Computed values

crystal & theory & shortest tungsten-tungsten bond from adsorbate to surface [Å] & closest C(ads)–W(surf) contact [Å] & length of the W–C bond in the adsorbed state [Å] & length of the C–H bond in the adsorbed state [Å] \\
\hline
W(CH) adsorbed on W(110) & rev-vdW-DF2 & 2.48 & 2.19 & 2.17 & 1.11 \\